Computed values

At the ωB97M-V//ωB97X-D3(BJ) level, gaseous TiCl3(hfac) (name: trichloro(hexafluoroacetylacetonato)titanium) shows a C 2p share of the orbital emptied by vertical ionization of 51 %, a O 2p share of the orbital emptied by vertical ionization of 34 %, a Cl 3p share of the orbital emptied by vertical ionization of 10 % and a root-mean-square radius of the orbital emptied by vertical ionization of 2.0 Å.